Simulation summary

S solute at the 52.2° asymmetric Σ75 (3 4̄ 0)/(2 1̄1 10) boundary in RuAl (CsCl structure) (lowest arrangement found, 3.0 solute atoms per nm²) was studied in r2SCAN meta-GGA (remark: not checked against measurements; the solute changed the boundary's structure; counted from an added atom in the bulk, though it's lower there on a host's site), where its segregation energy from an interstitial site in bulk RuAl (negative if bound) (mean per solute atom) equals -3.96 eV.